- monoclinic ZrO2 (P21/c), Cl on O's site next to N on O's site, charge +1, spin 1/2, on the O site with 3 Zr at a mean 2.09 Å and the O site with 3 Zr at a mean 2.09 Å, about C1 symmetry, nucleus: Zr with 5 O at 2.05 to 2.19 Å, 1 N at 2.23 Å and 1 Cl at 2.45 Å, 2.23 Å from the atom with the most spin: r²SCAN on HSE06 geometries (remark: this charge is never the stable one; the isotropic part is numerically unsure by about 3 MHz; the isotropic part lacks core polarization; in a test radical the isotropic part was over 25% off the all-electron value) isotropic ⁹¹Zr hyperfine coupling a 11.2 MHz
- hafnium zirconate (Pc), pair made of a Ga-on-Hf substitution and a Sc-on-Hf substitution, polar orthorhombic phase, Hf and Zr in alternate (001) planes, charge -1, spin 1/2, about C1 symmetry, nucleus: Zr with 7 O at 2.02 to 2.34 Å, 2.34 Å from the atom with the most spin: r²SCAN on HSE06 geometries (remark: this charge is never the stable one; the isotropic part is numerically unsure by about 3 MHz; the isotropic part lacks core polarization; in a test radical the isotropic part was over 25% off the all-electron value) isotropic ⁹¹Zr hyperfine coupling a 5.28 MHz
- zircon (ZrSiO4), Al-on-Si substitution, charge 0, spin 1/2, about Cs symmetry, nucleus: Zr with 8 O at 2.10 to 2.36 Å, 2.36 Å from the atom with the most spin: PBEsol on HSE06 geometries (remark: a lower, rearranged state exists; the isotropic part is numerically unsure by about 3 MHz; the isotropic part lacks core polarization) isotropic ⁹¹Zr hyperfine coupling a 4.00 MHz